DFT results

r2SCAN ΔSCF on r2SCAN+rVV10 geometries run on OH-terminated β-Ga2O3(010) with 5.8 terminal and 5.8 bridging hydroxyls per nm², C atom (in C4H10GaO; bonded to 2 H, O and C) of the adsorbed product of the step O-GaEt2* + N2O → O-GaEt(OEt)* + N2 (earlier: GaEt3 binds at O-H and loses Et as C2H6), at a coverage of 0.73/nm² (remark: not checked against measurements; the product may have lower forms) finished: ΔEB(C 1s) relative to C bound to 3 H and C in the free Ga(C2H5)3 molecule = 1.01 eV, initial-state part of the C 1s shift (relative to C bonded to 3 H and C in gaseous GaEt3) = 2.14 eV, final-state (screening) part of the C 1s shift relative to C bonded to 3 H and C in gaseous GaEt3 = -1.13 eV
PBEsol ΔSCF on r2SCAN+rVV10 geometries run on (101) surface of α-cristobalite SiO2 with a single-silanol density of 4.9 nm⁻², C atom (in C8H21N2Sn; bonded to 3 H and N; one of 4 alike) of the adsorbed product of the step O-H* + Sn(tBu)(NMe2)3 → O-Sn(tBu)(NMe2)2* + HNMe2, at a coverage of 0.61/nm² (remark: not checked against measurements; the product may have lower forms) finished: core-level C 1s binding-energy shift (relative to C bonded to 3 H and N in gaseous Sn(tBu)(NMe2)3) = 0.48 eV
PBEsol ΔSCF on r2SCAN+rVV10 geometries run on bare, unpassivated (111) Cu2O, C atom (in C8H21N2Si; bonded to 3 H and C; one of 5 alike) of reacted SiH2(NHtBu)2 (split into C8H21N2Si (on Cu and O) and OH (with O from the slab, with no bond to the surface)), at a coverage of 0.81/nm² (remark: not checked against measurements; another termination may be more stable; the surface is metastable, as it has a lower form; includes a rearrangement of the slab; other products may be lower) finished: core-level C 1s binding-energy shift (relative to C bonded to 3 H and C in gaseous SiH2(NHtBu)2) = -0.49 eV
r2SCAN ΔSCF on r2SCAN+rVV10 geometries run on OH-terminated m-HfO2(-111) (terminal OH: 2.3 nm⁻², bridging OH: 2.3 nm⁻²), C atom (bonded to 3 H and Si) of intact adsorbed SiMeCl3, at a coverage of 0.76/nm² (remark: not checked against measurements; at best metastable, as a reacted form is lower) finished: core-level C 1s binding-energy shift (relative to C bonded to 3 H and Si in gaseous SiMeCl3) = -1.37 eV, initial-state part of the C 1s shift (relative to C bonded to 3 H and Si in gaseous SiMeCl3) = -0.36 eV, final-state (screening) part of the C 1s shift (relative to C bonded to 3 H and Si in gaseous SiMeCl3) = -1.01 eV
r2SCAN ΔSCF on r2SCAN+rVV10 geometries run on bare Cu(111), C atom (in C6H14N; bonded to H, N and 2 C; one of 2 alike) of the adsorbed product of the step SiH3(NiPr2) → SiH3* + NiPr2*, coverage 1.14 per nm² (remark: not checked against measurements; the product may have lower forms) finished: core-level C 1s binding-energy shift (relative to C bonded to H, N and 2 C in gaseous SiH3(NiPr2), after adding the adsorbate-free surface's work function) = -1.44 eV, initial-state part of the C 1s shift (relative to C bonded to H, N and 2 C in gaseous SiH3(NiPr2), after adding the adsorbate-free surface's work function) = 1.03 eV, final-state (screening) part of the C 1s shift (relative to C bonded to H, N and 2 C in gaseous SiH3(NiPr2), after adding the adsorbate-free surface's work function) = -2.47 eV
r2SCAN ΔSCF on HSE06 geometries run on 4H-SiC(1-100)/SiO2 interface structure, C atom (bonded to 1 C at 1.51 Å and 3 Si at 1.94 to 1.98 Å; bonded to the added C; 1.1 Å into the 4H-SiC from the interface) at interstitial C (charge +1; spin moment 1 μB; 0.9 Å into the 4H-SiC from the interface) in a stack (remark: atoms' shifts narrowly missed their lab check; one small model of the interface; the mean of any spin-split line; includes a wider rearrangement of the stack; atoms move off their sites) finished: ΔEB(C 1s) relative to the mean EB inside the 4H-SiC without the defect = 1.67 eV
HSE06 ΔSCF on r2SCAN+rVV10 geometries run on hydroxylated monoclinic ZrO2 (-111) facet with 4.5 μ-OH groups per nm², C atom (bonded to 2 F and 2 C; one of 4 alike) of intact adsorbed octafluorocyclobutane, at a coverage of 0.75/nm² (remark: not checked against measurements) finished: core-level C 1s binding-energy shift (relative to C bonded to 2 F and 2 C in gaseous C4F8) = -0.55 eV
PBEsol ΔSCF on r2SCAN geometries run on 4H-silicon carbide, complex of a substitutional arsenic impurity at the silicon site and a substitutional magnesium impurity at the silicon site, 4H polytype, charge -1, on the Si site with 4 C at 1.88 to 1.89 Å, atom: C with 2 Si at 1.83 to 1.84 Å, 1 As at 1.85 Å and 1 Mg at 2.09 Å, 1.8 Å from the defect (remark: such values missed their lab check) finished: C 1s XPS chemical shift vs. the equivalent site in the defect-free crystal = -0.76 eV, C 1s core-level binding energy shift relative to the average over C sites in the perfect crystal = -0.79 eV